DFT results

H-covered Si(001)-2×1 with rebonded SB steps, reaction Si3H8(g) + H* → Si2H5* + SiH4(g) (exchange with a surface group; the molecule's Si atom gives one of its own H atoms to the leaving group, and takes the surface's) at a surface Si atom that is rebonded to a step, 4.73 nm² cell by transition-state theory on rev-vdW-DF2//r2SCAN+rVV10 (remark: not checked against measurements) → log10 of the surface reaction rate constant in s⁻¹, starting from the adsorbed state, at 800 °C 4.7, log10 of the surface reaction rate constant in s⁻¹, starting from the adsorbed state, at 1000 °C 5.9
α-cristobalite SiO₂(101) with single silanols (one OH per surface Si) at 4.9 per nm², reaction O-MoCl4* + AlHMe2 → O-MoHCl3* + AlMe2Cl (ligand swap with a co-reactant; following O-H* + MoCl5 → O-MoCl4* + HCl; the grafted Mo is bonded to one O of the surface), 1.63 nm² cell by transition-state theory on rev-vdW-DF2//r2SCAN+rVV10 (remark: not checked against measurements; a lower path may exist; the products lie above the transition state) → log10 of the surface reaction rate constant in s⁻¹, starting from the adsorbed state, at 100 °C 10.9, log10 of the surface reaction rate constant in s⁻¹, starting from the adsorbed state, at 200 °C 11.3, log10 of the surface reaction rate constant in s⁻¹, starting from the adsorbed state, at 300 °C 11.5, log10 of the surface reaction rate constant in s⁻¹, starting from the adsorbed state, at 400 °C 11.6